PBE0-D3(BJ)//ωB97X-D3(BJ) predicts that the gas-phase dissociative ionization e⁻ + NBr → N + Br⁺ + 2 e⁻ (remark: not checked against measurements) has a minimum energy thermochemically required for the reaction at 0 K of 14.12 eV.
B2GP-PLYP-D3(BJ)//ωB97X-D3(BJ) gives the gas-phase dissociative ionization e⁻ + SiMeCl3 → SiMeCl2⁺ + Cl + 2 e⁻ (remark: not checked against measurements) a minimum energy thermochemically required for the reaction at 0 K of 11.96 eV.
PBE0-D3(BJ)//ωB97X-D3(BJ) predicts that the AlCl(AsH3) + Cl⁻ channel of DEA to gaseous AlCl2(AsH3) (remark: not checked against measurements) has a minimum energy thermochemically required for the reaction at 0 K of -0.06 eV.
PBE0-D3(BJ)//ωB97X-D3(BJ) predicts that the Co(OH) + Cl⁻ channel of DEA to gaseous CoCl(OH) (remark: not checked against measurements) has a minimum energy thermochemically required for the reaction at 0 K of 0.96 eV.
PBE0-D3(BJ)//ωB97X-D3(BJ) predicts that the gas-phase dissociative electron attachment e⁻ + AuMe(PF3) → Au(PF3) + CH3⁻ (remark: not checked against measurements) has a minimum energy thermochemically required for the reaction at 0 K of 3.34 eV.
ωB97M-V//ωB97X-D3(BJ) predicts that the gas-phase ion-pair formation e⁻ + Ir(C2H4)(CO) → Ir(CO)⁻ + C2H4⁺ + e⁻ (remark: not checked against measurements; unsure, as CCSD(T) disagrees; includes a large, rough spin-orbit shift) has a minimum energy thermochemically required for the reaction at 0 K of 11.01 eV.
ωB97M-V//ωB97X-D3(BJ) gives the gas-phase dissociative electron attachment e⁻ + SiH3(NEt2) → SiH2(NEt2) + H⁻ (remark: not checked against measurements) a minimum energy thermochemically required for the reaction at 0 K of 3.03 eV.
PBE0-D3(BJ)//ωB97X-D3(BJ) predicts that dissociative electron attachment to gas-phase CH3CHF2 yielding CH3CF2⁻ + H (parent molecule: 1,1-difluoroethane) (remark: not checked against measurements) has a minimum energy thermochemically required for the reaction at 0 K of 3.60 eV.
CCSD(T)//ωB97X-D3(BJ) gives the gas-phase ion-pair formation e⁻ + iPrOH → (CH3)2COH⁺ + H⁻ + e⁻ (parent molecule: isopropanol) (remark: not checked against measurements) a minimum energy thermochemically required for the reaction at 0 K of 9.44 eV.
r2SCAN-D4//ωB97X-D3(BJ) gives the gas-phase dissociative electron attachment e⁻ + Rh(EtCp)2 → Rh(EtCp) + EtCp⁻ (remark: not checked against measurements) a minimum energy thermochemically required for the reaction at 0 K of 2.30 eV.
r2SCAN-D4//ωB97X-D3(BJ) gives the gas-phase dissociative electron attachment e⁻ + Ta(NtBu)(NH2)3 → Ta(NH2)3⁻ + NtBu (remark: not checked against measurements) a minimum energy thermochemically required for the reaction at 0 K of 6.09 eV.
ωB97M-V//ωB97X-D3(BJ) predicts that the gas-phase dissociative ionization e⁻ + AlMe(nBu) → AlMe + nBu⁺ (rearranged) + 2 e⁻ (remark: not checked against measurements) has a minimum energy thermochemically required for the reaction at 0 K of 8.50 eV.
CCSD(T)//ωB97X-D3(BJ) predicts that the gas-phase dissociative electron attachment e⁻ + OsMe2 → OsMe⁻ + CH3 (remark: not checked against measurements; a ground state's spin is unsure) has a minimum energy thermochemically required for the reaction at 0 K of 1.52 eV.
CCSD(T)//ωB97X-D3(BJ) gives dissociative electron capture by Pt(OAc) in the gas phase to form Pt⁻ and OAc (remark: not checked against measurements) a minimum energy thermochemically required for the reaction at 0 K of 0.93 eV.
PBE0-D3(BJ)//ωB97X-D3(BJ) predicts that the gas-phase dissociative electron attachment e⁻ + RuCp(SiH3)(CO) → Ru(SiH3)(CO) + Cp⁻ (remark: not checked against measurements) has a minimum energy thermochemically required for the reaction at 0 K of 2.43 eV.
PBE0-D3(BJ)//ωB97X-D3(BJ) gives the MoF3(OH) + F⁻ channel of DEA to gaseous MoF4(OH) (remark: not checked against measurements) a minimum energy thermochemically required for the reaction at 0 K of 1.00 eV.